α-cristobalite SiO2(101) with 4.9 single silanols per nm², reaction In-O-H* + SiH3(NiPr2) → In-O-SiH3* + HNiPr2 (next cycle's ligand exchange; following O-H* + InMe3 → O-InMe2* + CH4 and then O-InMe2* + H2O → O-InMe(OH)* + CH4 and then O-InMe(OH)* + H2O → O-In(OH)2* + CH4; the grafted In is bonded to one O and one OH of the surface), 1.63 nm² cell
functional: r2SCAN+rVV10
remark: the starting surface has a lower form
TS bond length of the new H-N bond: 1.32 Å
TS bond length of the new Si-O bond: 2.77 Å
TS bond length of the new H-O bond: 1.81 Å
interatomic O-H distance at the TS for the shorter of two bonds that break: 0.98 Å
transition-state O-H bond length, longer of the two bonds broken: 1.20 Å
saddle-point distance R(Si···N) of the bond broken in the reaction: 1.81 Å